## Ca3AuIn3Ge2 in P-62m, (10-10) surface, 6.3 Å film
vdW-DF2 results
work function Φ: 3.77 eV

## VMnCsCl6 in P312
DFT (PBEsol) results
remark: without LO-TO splitting
top zone-centre optical mode: 317 cm⁻¹